Computed values

SG4 predicts that MgBe$_2$SeS$_2$ (No. 9) (uniaxial strain ε = +1.2% along [001]) has a calculated band gap of 2.66 eV.